Calculated properties

HSE run on YCu4Al8 intermetallic (I4/mmm), geometry optimized at the r²SCAN level finished: mean Fermi velocity = 8.33 ×10⁵ m/s
GGA-PBEsol run on Hf3Nb2Ga3 (P63/mcm), r2SCAN structure finished: mean Fermi velocity = 3.88 ×10⁵ m/s
LAK run on Ni2Ge (P63/mmc), r2SCAN structure (remark: the lattice has imaginary phonons at 295 K in one or more functionals) finished: mean Fermi velocity = 5.01 ×10⁵ m/s
r2SCAN + SOC run on B2 YAg, geometry optimized at the r²SCAN level finished: mean Fermi velocity = 6.58 ×10⁵ m/s
r2SCAN + SOC run on SrCd2 intermetallic (Imma), r2SCAN-relaxed structure, a < b < c finished: mean Fermi velocity = 5.85 ×10⁵ m/s
LAK run on SrRh6As4 (P-6m2), r2SCAN structure finished: mean Fermi velocity = 3.68 ×10⁵ m/s
GGA-PBEsol run on D019 Mg3Sn, geometry optimized at the r²SCAN level finished: mean Fermi velocity = 9.06 ×10⁵ m/s
HSE run on LuPb3 intermetallic (Pm-3m), geometry optimized at the r²SCAN level finished: mean Fermi velocity = 11.1 ×10⁵ m/s
r2SCAN + SOC run on BaSn3 intermetallic (P63/mmc), geometry optimized at the r²SCAN level finished: mean Fermi velocity = 9.72 ×10⁵ m/s
r²SCAN run on strontium nickel germanide SrNi2Ge2 (I4/mmm), geometry optimized at the r²SCAN level finished: mean Fermi velocity = 5.74 ×10⁵ m/s
HSE run on TaCoSi (Pnma), r2SCAN structure, axes b < a < c finished: mean Fermi velocity = 3.45 ×10⁵ m/s
GGA-PBEsol run on C14 Laves phase Mg2Cu3Si, geometry optimized at the r²SCAN level finished: mean Fermi velocity = 8.47 ×10⁵ m/s